Simulation summary

| compound | symmetry | method | magnetization M [μ_B/atom] |
|---|---|---|---|
| tetragonal KMgAs | P4/nmm, No. 129 | r²SCAN | 0.00 |